crystal; space group; system; functional; remark; result
bare a-Al₂O₃ surface; -; "surface Al atom (bonded to 4 O, and to Cl of the adsorbate; 1.0 Å below the adsorbate-free surface's top heavy atom) beside intact adsorbed HfCl4, surface concentration Γ = 0.90 nm⁻²"; r2SCAN on r2SCAN+rVV10 geometries; "one small patch, and a learned potential made the glass; at best metastable, as a reacted form is lower"; "Bader charge of Al (ground state) 2.48 e; Bader charge of Al (with the core hole, counting its charge) 2.85 e"
AlN; P6₃mc; wurtzite-type crystal structure; r²SCAN; -; "Bader charge of Al (on the site beside 4 N) 2.41 e; Bader charge of N (on the site beside 4 Al) -2.41 e"